Task: estimate the r²SCAN+D3(BJ)-ATM result for a Ti_Sc center (site 1 of 3) in ordered Sc0.375Ga0.125Al0.5N in Cm (1-in-6 replacement).
Answer: net spin magnetic moment per cell 1 Bohr magnetons and maximum local spin moment 0.636 Bohr magnetons

Task: estimate the TASK result for Li2MgSe4Si in I-42m.
Answer: average electron effective mass 0.61 m_e

Q: What does N12-SX give for the ordered ZnSe0.5Te0.5(110) surface in I-42d (14.5 Å thick film)?
A: The conduction band minimum below the vacuum level is 3.22 eV.

Task: estimate the r2SCAN result for the BiGdO4(001) surface in P2_1/c (7.7 Å thick film).
Answer: E_vac − E_VBM 6.16 eV